DFT results

CaTa7O9 (space group P4/mmm, #123)
functional: HSE06
average DOS within approximately ±0.4 eV of the Fermi level: 0.142 states/eV per atom
Hill shear modulus: 127.7 GPa
Young's modulus (Voigt–Reuss–Hill average): 325.6 GPa
single-crystal elastic constant C11: 557.0 GPa
single-crystal elastic constant C12: 112.2 GPa
single-crystal elastic constant C13: 108.4 GPa

Cu2HgGeSe2Te2 (space group C2, #5)
functional: MACE-MPA-0 (machine-learned potential)
volume: 27.0 Å3/atom

LiNbRuSi (space group F-43m, #216)
functional: PET-OMat-S+D3(BJ) (machine-learned potential)
Hill shear modulus: 103.5 GPa
Young's modulus (Voigt–Reuss–Hill average): 263.1 GPa
single-crystal elastic constant C11: 282.5 GPa
single-crystal elastic constant C12: 145.9 GPa
single-crystal elastic constant C44: 136.8 GPa
Poisson's ratio (Voigt–Reuss–Hill average): 0.271

C13H16Ru (space group P-1, #2), pressure: 2 GPa
functional: r²SCAN+D3(BJ)
longest Ru bond length in the first coordination shell: 2.242 Å
(V − V0)/V0: -10.08 %